Q: What does r²SCAN give for orthorhombic MnCu5Zn6 (No. 71)?
A: The C11 is 161 GPa, the C12 is 117 GPa, the C13 is 92.4 GPa, the C22 is 135 GPa, the C23 is 121 GPa and the C33 is 161 GPa.

Q: What does r²SCAN give for BaCa2AgF8 (P-1)?
A: The C24 is -11.8 GPa, the C25 is -2.3 GPa, the C26 is 0.5 GPa, the C34 is 1.4 GPa, the C35 is 0.7 GPa and the C36 is 0.6 GPa.

Task: estimate the r²SCAN result for Sc6C2O (C2/m).
Answer: C44 49.0 GPa, C55 84.0 GPa, C66 69.3 GPa, C15 -3.5 GPa, C25 16.0 GPa and C35 23.3 GPa

Task: estimate the r²SCAN result for tetragonal MgAg2Au5 (No. 139).
Answer: C11 154 GPa, C12 110 GPa, C13 115 GPa, C33 157 GPa, C44 43.7 GPa and C66 33.7 GPa

Task: estimate the r2SCAN+rVV10 result for triclinic NiIn2Se4 (No. 1).
Answer: C11 50.1 GPa, C12 34.9 GPa, C13 30.3 GPa, C22 52.3 GPa, C23 29.6 GPa and C33 54.0 GPa

Task: estimate the r²SCAN result for monoclinic Cu2ZnGeTeS3 (No. 8).
Answer: C44 45.8 GPa, C55 45.6 GPa, C66 20.6 GPa, C15 -0.4 GPa, C25 -0.6 GPa and C35 0.4 GPa

Q: What does r2SCAN+U give for LaYTi2O6 (Pmc21)?
A: The C11 is 241 GPa, the C12 is 121 GPa, the C13 is 151 GPa, the C22 is 283 GPa, the C23 is 151 GPa and the C33 is 232 GPa.

Q: What does r²SCAN give for orthorhombic ZrPdCu2 (No. 59)?
A: The C11 is 250 GPa, the C12 is 116 GPa, the C13 is 94.4 GPa, the C22 is 204 GPa, the C23 is 129 GPa and the C33 is 240 GPa.

Task: estimate the r2SCAN+U result for InV(PO4)2 (C2/m).
Answer: C11 150 GPa, C12 78.6 GPa, C13 51.5 GPa, C22 291 GPa, C23 94.7 GPa and C33 168 GPa

Task: estimate the r²SCAN result for post-perovskite NaIrO3.
Answer: C44 29.4 GPa, C55 51.8 GPa and C66 37.8 GPa

Task: estimate the r²SCAN result for monoclinic Au4Ga2Bi3 (No. 12).
Answer: C44 5.7 GPa, C55 16.6 GPa, C66 39.8 GPa, C15 12.3 GPa, C25 11.5 GPa and C35 -0.7 GPa

Task: estimate the r²SCAN result for rhombohedral Ag6Ga3Al2 (No. 166).
Answer: C11 116 GPa, C12 92.8 GPa, C13 63.9 GPa, C33 169 GPa, C44 18.8 GPa and C14 7.6 GPa